Calculated properties

H-terminated Si(100)-(2×1), one H per dimer atom, etch step F2(g) → 2 F (together on a further Si), with the surface's Si-Si and Si-H parted (the first reaction of F2 near the Si-Si dimer bond of (*Si)2(*SiH)SiF), surface area of 1.18 nm² per cell | transition-state theory on RPBE//r2SCAN+rVV10 (remark: r2SCAN+rVV10 missed its lab check on barriers; another bond may react more easily; the saddle may be that of another motion) | lg(r/s⁻¹) per free surface site at 25 °C, starting from the gas at a pressure of 1 Torr 1.6 | lg(r/s⁻¹) per free surface site at 250 °C, starting from the gas at a pressure of 1 Torr 2.5 | lg(r/s⁻¹) per free surface site at 600 °C, starting from the gas at a pressure of 1 Torr 3.2
reaction Ru(cod)(CO)* → Ru(CO)* + cod* on Ru(0001), cod: 1,5-cyclooctadiene | r2SCAN+rVV10//rev-vdW-DF2 (remark: the same calculation in rev-vdW-DF2 missed its lab check; the barrier may be too low, as DFT didn't follow the whole path; DFT didn't follow the whole path) | activation energy (E_a) relative to the adsorbed reactant state 1.10 eV
a-InGaZnO4 model prepared by cooling at 270 K/ps, O atom (neighbours Ga at 1.85 Å (which has 4 O), Zn at 1.92 Å (4 O), In at 2.09 Å (4 O); 2.61 Å from the defect) at an O vacancy (charge +1; the missing O was bonded to 2 In and 2 Zn; nearest metals Zn at 1.9 Å, In at 2.2 Å, In at 2.3 Å, Zn at 2.5 Å and Zn at 3.2 Å) | r2SCAN meta-GGA (remark: not checked against measurements; a learned potential made the glass; this form is never the stable one in HSE06) | ¹⁷O Fermi contact term -85.0 MHz | smallest-magnitude principal value of the ¹⁷O hyperfine tensor -78.0 MHz | ¹⁷O hyperfine tensor eigenvalue of second-largest magnitude -78.0 MHz | oxygen-17 principal hyperfine parameter A of largest magnitude -100 MHz
amorphous oxide with a metal composition of In:Ga:Zn = 2:2:1, Zn atom (bonded to 4 O at 1.93 to 1.96 Å), pristine, quenched model 8 | HSE06 on r2SCAN geometries (remark: such values missed their lab check; a learned potential made the glass) | nuclear quadrupole coupling constant C_Q of ⁶⁷Zn -8.0 MHz
a-Al2O3 with a surface OH coverage of 7.2 per nm², reaction [C2F3O2]* + Mo(CO)6 → [C2F3O2]Mo(CO)5* + CO at a full inhibitor layer of CF3COOH (bound by CF3COOH + OH* → C2O2F3* + H2O; 3.6 per nm²), less one molecule per cell,, 10 Pa gas pressure, 1.11 nm² cell | transition-state theory on ωB97M-V//r2SCAN+rVV10 (remark: not checked against measurements; one patch of a glass that a learned potential made; the slab has a lower form; with estimated vibrations) | log10 of the site-normalized net reaction rate in s⁻¹ at 150 °C, with competing channels neglected -4.9 | log10 of the site-normalized net reaction rate in s⁻¹ at 250 °C, with competing channels neglected -3.6 | log10 of the site-normalized net reaction rate in s⁻¹ at 350 °C, with competing channels neglected -3.0
β-Si3N4(0001) with 6.0 OH and 6.0 NH per nm², full inhibitor layer of trimethoxy(propyl)silane (bound by Si(nPr)(OMe)3 + H* → SiC5H13O2* + CH4O), 1.50 nm² cell, 2.0 molecules per nm² | r2SCAN+rVV10 (remark: the slab has a lower form; this layer may not form) | mean d(Si-O) of the bonds to the surface 1.62 Å | mean Bader charge of the largest adsorbed fragment of a molecule 0.85 e | change in the cell's dipole moment from the uninhibited surface (positive if its positive end points outward) 1.11 e Å
amorphous HfO2 with 6.7 OH per nm², tetrakis(tert-butoxo)hafnium adsorbed on a full inhibitor layer of (dimethylamino)trimethylsilane (bound by SiMe3(NMe2) + H* → SiC3H9* + C2H7N; 2.5 per nm²), 1.19 nm² cell | transition-state theory on optB88-vdW//r2SCAN+rVV10 (remark: not checked against measurements; crowded by its periodic images; one patch of a glass that a learned potential made; with estimated vibrations) | Arrhenius activation energy of molecular desorption at 250 °C 1.29 eV | common logarithm of k_des in s⁻¹ for the molecularly adsorbed species leaving intact at 150 °C 5.5 | common logarithm of k_des in s⁻¹ for the molecularly adsorbed species leaving intact at 250 °C 8.4 | common logarithm of k_des in s⁻¹ for the molecularly adsorbed species leaving intact at 350 °C 10.4
interstitial H near the interface of Si3N4 on the polar faces of GaN, 5.4 Å into the GaN from interface 2, the N face, (000-1), of GaN against Si3N4, bonded to 1 Ga + 1 N at charge +1, bonded to 3 Ga at charge -1 | HISS (remark: one site in one model; a metastable level in HSE06; the H stays a proton, with its electrons on the stack's own atoms; the same calculation in HSE06 missed its lab check) | 0/-1 trap level above the GaN valence band edge 2.38 eV
initially bare anatase TiO2(101), after adsorbing 7.8 HF per nm², 1.16 nm² cell | RPBE//r2SCAN+rVV10 (remark: a rebuilt layer, which a real surface needn't reach) | modification-induced vacuum level shift, measured against the potential deep inside the slab 0.37 eV
silicon oxycarbide (amorphous, 9 at% C, 0 at% H, model formula Si42C10O64), reaction Si-O + HF → Si-F + H-O of one molecule with one Si-O bond, one typical bond, r = 1.6 Å, θ(Si–O–Si) = 131°, nearest neighbors of attacked Si: 3 O and 1 C, of leaving O: 2 Si | PBE0-D3(BJ) on r2SCAN+rVV10 geometries (remark: the glass is a bond-switching model; the attacked bond doesn't fully break) | calculated HOMO–LUMO gap of the product cell at Γ 6.54 eV
gas-phase reaction TaHCl4 → TaCl3 + HCl | transition-state theory on ωB97M-V//PBE0-D3(BJ) (remark: not checked against measurements; the program warned about an electronic state) | log10 of the high-pressure-limit rate constant in s⁻¹ at 200 °C -12.3 | log10 of the high-pressure-limit rate constant in s⁻¹ at 300 °C -7.7 | log10 of the high-pressure-limit rate constant in s⁻¹ at 400 °C -4.5
parallel bilayer of InSe in AbbA AbbA stacking, compressed along the stacking direction at 4 GPa, stacking written bottom first, anions in caps | rev-vdW-DF2 (remark: not checked against measurements; sensitive to the choice of valence shells) | energy (enthalpy) relative to AbbA BccB stacking 353.08 meV per unit cell | interlayer distance between facing atomic planes 3.299 Å